Computed values

With DFT-HSE06, we obtain for As3Cd2PPbSn (P1) an energy of mixing ΔE_mix (reference states: Cd2Sn2PAs3 and Cd2Pb2PAs3, both in space group C2) of 1.784 meV/atom.
Calculations on Ag2MgSrZn2 (11-20) (P-3m1) (9.0 Å film) with DFT-r2SCAN yield an average distance from each atom to its closest neighbor of 2.781 Å, a film thickness t from the outermost nuclear positions of 6.765 Å and a minimum nearest-neighbour distance of 2.596 Å.
With DFT-r2SCAN, we obtain for the (100) surface of Fe2Ge (I4/mmm) (7.6 Å film) a surface energy γ of 1.7 J m-2.
With vdW-DF3-opt2, we obtain for the neutral Si self-interstitial (Si_i) in ordered SrRhGe0.5Si0.5 (P4mm) (24-atom cell, from the pure elements) a defect formation enthalpy ΔHf of 0.3 eV.
With MACE-MPA-0 (machine-learned potential), we obtain for La5SnTe4 (I4/m) a lowest optical-branch frequency at the BZ center (negative for an imaginary mode) of 50.68 cm^-1.
With MVS, we obtain for Pb4SSeTe2 (Pm) a calculated max. energy gap near EF of 0.459 eV and a calculated occupied-unoccupied gap of 0.459 eV.
With DFT (LDA), we obtain for the (10-10) surface of RbK4CuSb2 (R-3m) (8.5 Å film) (remark: doubtful: it includes the strain energy of another functional's geometry) a surface energy γ of 0.5 J m-2.
Calculations on the (100) surface of LaCu2P2 (P4/nmm) (6.3 Å film) with DFT-r2SCAN yield an average distance from each atom to its closest neighbor of 2.478 Å, a film thickness t from the outermost nuclear positions of 4.636 Å and a minimum nearest-neighbour distance of 2.318 Å.
With DFT-PBEsol, we obtain for neutral Al on the Au site (Al_Au) (4-fold site) in AlAu4P10 (R3m) (30-atom cell, from the pure elements) a defect formation enthalpy ΔHf of 0.1 eV.
Calculations on Au4FeMnPd3 (Cm) with DFT-HSE06 yield an E_form of -0.3 eV atom⁻¹.
With DFT-PBEsol, we obtain for Ga3N2P (I-4m2) a N(E) within ~0.4 eV of EF of 0.075 states/eV per atom.
With rVV10, we obtain for a two-dimensional (2D) nanosheet of 1T-tantalum carbosulfide (P-3m1) (3 layers) a workfunction of 5.5 eV.